{"formula": "AlIn2Zr", "sg": "No. 139", "xc": "DFT (PBEsol)", "ΔHf [eV per atom]": -0.3}
{"formula": "Sc4SbS4", "sg": "No. 87", "xc": "TM", "ΔHf [eV per atom]": -1.8}
{"formula": "Ir7Ni", "sg": "No. 225", "xc": "PET-OMat-S (machine-learned potential)", "ΔHf [eV per atom]": 0.0}
{"formula": "Hg2OS", "sg": "No. 8", "xc": "SCAN", "remark": "doubtful: it includes the strain energy of another functional's geometry", "ΔHf [eV per atom]": -0.2}
{"formula": "Pb4CGe3", "sg": "No. 156", "xc": "DFT-LDA", "ΔHf [eV per atom]": 0.6}
{"formula": "CaEu4Ba", "sg": "No. 123", "xc": "SevenNet-0 (machine-learned potential)", "ΔHf [eV per atom]": 0.0}
{"formula": "KHI2", "sg": "No. 194", "xc": "PET-OMat-S+D3(BJ) (machine-learned potential)", "ΔHf [eV per atom]": -0.9}
{"formula": "Ir2BaO6", "sg": "No. 162", "xc": "MACE-MPA-0 (machine-learned potential)", "ΔHf [eV per atom]": -1.4}
{"formula": "ZnNaRbO2", "sg": "No. 12", "xc": "DFT-LDA", "remark": "doubtful: it includes the strain energy of another functional's geometry", "ΔHf [eV per atom]": -1.5}
{"formula": "AgLaBaS2Se", "sg": "No. 63", "xc": "HSE06 hybrid DFT", "ΔHf [eV per atom]": -1.8}
{"formula": "ZnNiRuZr", "sg": "No. 47", "xc": "vdW-DF", "remark": "doubtful: it includes the strain energy of another functional's geometry", "ΔHf [eV per atom]": -0.5}
{"formula": "Co3Ni2Pt", "sg": "No. 123", "xc": "DFT (PBEsol)", "ΔHf [eV per atom]": 0.0}
{"formula": "Ba2Zn2SiPb", "sg": "No. 187", "xc": "MACE-MPA-0 (machine-learned potential)", "ΔHf [eV per atom]": -0.3}
{"formula": "Mg5SeTe4", "sg": "No. 119", "xc": "r2SCAN meta-GGA", "ΔHf [eV per atom]": -1.1}
{"formula": "inverse Heusler Mn2FeAl", "sg": "F-43m", "xc": "HSE06 hybrid DFT", "remark": "doubtful", "ΔHf [eV per atom]": 0.0}
{"formula": "BaIr2As2", "sg": "I4/mmm", "xc": "MS2", "remark": "doubtful: it includes the strain energy of another functional's geometry", "ΔHf [eV per atom]": -0.6}